We ran r2SCAN+rVV10 on monoclinic Hg3S2Se (C2) and found that its electron effective mass m* is 0.60 m_0. We ran r2SCAN+rVV10 on rhombohedral B2Te3 (R-3c) and found that its electron effective mass m* is 0.21 m_0. We ran mBJ on In6NP5 (C222) and found that its electron effective mass m* is 0.09 m_0. We ran RPBE on rhombohedral MgZnSiGeO6 (R3) (+1% uniaxial deformation along [0001]) and found that its electron effective mass m* is 0.32 m_0. When cubic B4SbP3 (P-43m) (+3% (110) biaxial strain) is calculated with PBEsol, the electron effective mass m* is 0.32 m_0. We ran r2SCAN on triclinic Mg4SnGeSi2N8 (P1) (+2% uniaxial deformation along [001]) and found that its electron effective mass m* is 0.30 m_0. We ran WC on orthorhombic Li2TaNbO6 (Pmm2) (remark: doubtful) and found that its electron effective mass m* is 0.48 m_0. When monoclinic Mg2GeSiN4 (Pc) (+2.4% uniaxial deformation along [100]) is calculated with PBEsol, the electron effective mass m* is 0.29 m_0. We ran r2SCAN on orthorhombic Al3PAs2 (Imm2) (remark: doubtful) and found that its electron effective mass m* is 0.32 m_0. When monoclinic SiGe5N8 (Pm) is calculated with PBEsol, the electron effective mass m* is 0.29 m_0. We ran LDA on BeCdHgSe3 (P3m1) (remark: doubtful: the gap is so narrow that the bands may be inverted) and found that its electron effective mass m* is 0.04 m_0. We ran r2SCAN on pyrochlore Bi2Sn2O7 (Fd-3m) and found that its electron effective mass m* is 0.40 m_0. When ScZnInO4 (R3m) is calculated with PBE, the electron effective mass m* is 0.31 m_0. We ran PBEsol on tetragonal Sr3HfTi2O9 (P4/mmm) (under an applied pressure of 5 GPa) and found that its electron effective mass m* is 0.59 m_0. We ran PBEsol on rhombohedral Ba2BiTaO6 ((0001) plane strained biaxially by +2%, remaining dimensions unchanged) and found that its electron effective mass m* is 0.49 m_0. When tetragonal BaFCl (P4/nmm) is calculated with AM05, the electron effective mass m* is 0.60 m_0. We ran BLYP on Ba2PbHf3O9 (P4/mmm) (at 5 GPa) and found that its electron effective mass m* is 0.92 m_0. When tetragonal BaPbZr2O6 (P4/mmm) (+0.5% (001) biaxial strain) is calculated with LDA (remark: doubtful), the electron effective mass m* is 0.52 m_0. When SnGeSi2O8 (Imm2) is calculated with PBEsol, the electron effective mass m* is 0.30 m_0. We ran PBEsol on monoclinic Al2Ga2P3As (Pm) (+0.8% uniaxial deformation along [100]) and found that its electron effective mass m* is 0.25 m_0. When orthorhombic GeSi2O6 (C222) (-2% (100) biaxial strain) is calculated with optB88-vdW, the electron effective mass m* is 0.55 m_0. We ran r2SCAN on vacancy-ordered double perovskite Rb2PdCl6 and found that its electron effective mass m* is 0.87 m_0. We ran PBEsol on tetragonal Sr2GaSbO6 (P4/mcc) and found that its electron effective mass m* is 0.30 m_0. We ran PBE on rhombohedral Ca4HfO6 (R-3c) (remark: doubtful) and found that its electron effective mass m* is 1.39 m_0. We ran PBEsol on Ga5AlP2As4 (R3) (at 6 GPa) (remark: doubtful) and found that its electron effective mass m* is 0.15 m_0. We ran PBE on orthorhombic Mg5Hg2SeTe6 (Imm2) and found that its electron effective mass m* is 0.13 m_0. When trigonal Pb2CaI6 (P3m1) ((0001) plane strained biaxially by +1.5%, remaining dimensions unchanged) is calculated with r2SCAN+D3(BJ), the electron effective mass m* is 0.39 m_0. We ran GFN1-xTB (tight binding) on a freestanding sheet of WMoSe4 (biaxial in-plane strain ε = +3%) and found that its electron effective mass m* is 0.51 m_0. We ran PBEsol on rhombohedral Mg7S4Se3 (R3m) and found that its electron effective mass m* is 0.23 m_0. When BaSrHf2O6 (P4/mmm) (+3% shear strain between [110] and [001]) is calculated with GLLB-SC (remark: doubtful: the result may have an error that comes from the set-up or the analysis), the electron effective mass m* is 0.56 m_0. We ran GLLB-SC on corundum-type In2O3 (R-3c) and found that its electron effective mass m* is 0.23 m_0. Experimentally, In2O3 (cubic, Ia-3) has an electron mass of 0.3 m_e. We ran revTPSS on a freestanding sheet of As (in-plane uniaxial ε = +3%, ⊥ shortest lattice translation) (remark: doubtful) and found that its electron effective mass m* is 0.37 m_0.